Formula  Space group  Case  Theory  Remark  Substitution energy [eV]
CoAl7  P-1  manganese atom occupying a cobalt lattice site, substitution level 1/4  PBEsol  -  0.43
La3Al11  C2/m  scandium atom occupying a lanthanum lattice site (site 2 of 2), substitution level 1/6  PBEsol  -  0.86
Al4Se3S  P3m1  cadmium atom occupying an aluminum lattice site (site 2 of 4), substitution level 1/16  PBE+D3  doubtful: it includes the strain energy of another functional's geometry  1.18
PtHg4  Im-3m  nickel atom occupying a platinum lattice site, substitution level 1/5  MACE-MPA-0 (machine-learned potential)  -  0.60
Li2O  Fm-3m  lead atom occupying a lithium lattice site, substitution level 1/16  PET-OMat-S (machine-learned potential)  -  6.49
Na6S5O  P3  strontium atom occupying a sodium lattice site (9-fold site), substitution level 1/18  MACE-MPA-0+D3(BJ) (machine-learned potential)  -  -1.86
Hg2ZnTe3  P1  Bi substituting for Te (site 5 of 6), 1 in 12  PBE+D3  doubtful: it includes the strain energy of another functional's geometry  1.32
CsO  Immm  nitrogen atom occupying an oxygen lattice site, substitution level 1/16  r2SCAN  -  2.82
In3GaSe3S  P3m1  arsenic atom occupying a sulfur lattice site, (0001) biaxial strain ε∥ = -3% (ordered-cell indexing), 1 of 4 sublattice sites  PBE+D3(BJ)  -  2.02
β-SiC  -  indium atom occupying a silicon lattice site, substitution level 1/27  MACE-MPA-0+D3(BJ) (machine-learned potential)  -  3.44
Ti4GaAl3  Pmmm  niobium atom occupying a titanium lattice site, substitution level 1/16  AM05  doubtful: it includes the strain energy of another functional's geometry  0.21
W2CTa  R-3m  aluminum atom occupying a tantalum lattice site, substitution level 1/7  r2SCAN  -  -0.51
η-carbide-type Zr4Pd2O  -  fluorine atom occupying an oxygen lattice site, substitution level 1/4  RPBE  doubtful: it includes the strain energy of another functional's geometry  1.85
W2MoSi6  C222  Mn substituting for Mo, 1 in 4  MACE-MPA-0 (machine-learned potential)  -  0.64
luzonite-type Ga3InP4  P-43m  zinc atom occupying a gallium lattice site, substitution level 1/12  MACE-MPA-0+D3(BJ) (machine-learned potential)  -  0.20
Bi2InSbS2Te4  -  magnesium atom occupying a bismuth lattice site (site 2 of 2) in a sheet, substitution level 1/4  r²SCAN+rVV10  doubtful: it includes the strain energy of another functional's geometry  -0.70